DFT results

1. Rb2KZrOF5 [I4mm]: HSE theoretical lowest direct bandgap 6.264 eV
2. rhombohedral CdCN$_2$ [#166]: r²SCAN theoretical lowest direct bandgap 2.771 eV